Q: What does DFT-r2SCAN give for a (111)-oriented LaPdSn<sub>2</sub> surface [Cmcm]?
A: The work function is 3.8 eV.

Task: estimate the r2SCAN+D4 result for Sc<sub>3</sub>C<sub>2</sub> [R-3m].
Answer: heat of formation -0.6 eV/atom

Q: What does r2SCAN+rVV10 give for ScAlN<sub>2</sub> [Pna2<sub>1</sub>]?
A: The heat of formation is -1.8 eV/atom.

Task: estimate the DFT-r2SCAN result for orthorhombic Mo<sub>2</sub>C.
Answer: elongation of the Wulff shape 1.04, flatness of the Wulff polyhedron 1.05, percentage area of the main crystallographic form in the equilibrium habit 33 %, ⟨γ⟩_Wulff 2.82 J m-2, energy of formation of a 5 nm nanocrystal 0.143 eV/atom and Wadell sphericity of the Wulff polyhedron 0.95

Q: What does DFT-r2SCAN give for HfRh<sub>2</sub>Sn<sub>2</sub> [Pmmn]?
A: The modulus of rigidity (G) is 42 GPa and the modulus of elasticity in tension is 115 GPa.

Q: What does DFT-r2SCAN give for TlVO<sub>3</sub> [Pbcm]?
A: The heat of formation is -2.1 eV/atom.

Task: estimate the a hydrogen-like model (on r2SCAN+rVV10's band mass) result for H<sub>i</sub> in SrBiS<sub>2</sub>F [P4/nmm] (remark: a hydrogen-like estimate).
Answer: min(E<sub>T</sub> − E<sub>V</sub>, E<sub>C</sub> − E<sub>T</sub>) for the deepest defect level 0.00 eV and donor ionisation energy (E<sub>C</sub> − E<sub>D</sub>) 0.00 eV

Q: What does r2SCAN+rVV10 give for KPN2 [I-42d]?
A: The mass density is 3.32 g/cm³, the E<sub>hull</sub> (compound itself excluded from the hull) is -84 meV atom⁻¹ and the cohesive energy per atom is 4.29 eV/atom.

Task: estimate the DFT-r2SCAN result for LiMgPdSb [F-43m].
Answer: modulus of rigidity (G) 24 GPa and modulus of elasticity in tension 64 GPa

Q: What does r2SCAN+rVV10 give for LaCCl [C2/m]?
A: The heat of formation is -1.5 eV/atom.

Task: estimate the DFT-r2SCAN result for the (010) surface of La2Ni [Pnma] (no spin).
Answer: E<sub>surf</sub> 0.7 J m-2

Task: estimate the DFT-r2SCAN result for Ti<sub>5</sub>TaC<sub>3</sub> [C2/m].
Answer: K<sub>0</sub> 153 GPa

Q: What does r2SCAN+rVV10 give for BaYCuSe<sub>3</sub> [Cmcm]?
A: The mass density is 5.73 g/cm³, the E<sub>hull</sub> (compound itself excluded from the hull) is -60 meV atom⁻¹ and the cohesive energy per atom is 4.99 eV/atom.

Q: What does r2SCAN+U give for K<sub>2</sub>CeMnO<sub>4</sub> [P2/m]?
A: The mass density is 4.52 g/cm³ and the E<sub>hull</sub> (compound itself excluded from the hull) is 49 meV atom⁻¹.

Q: What does DFT-r2SCAN give for a (001)-oriented Ti<sub>4</sub>TaMo surface [C2/m]?
A: The E<sub>surf</sub> is 2.3 J m-2.

Measurements on CaTaO2N (perovskite, Pnma) find a band gap of 2.4 eV.
Q: What does DFT-HSE06 give for CaTaO<sub>2</sub>N [Pna2<sub>1</sub>]?
A: The calculated electronic band gap is 3.1 eV.